compound; symmetry; theory; bulk modulus [GPa]
rhombohedral La3MnFeSb3O14; R-3m; SevenNet-0 (machine-learned potential); 144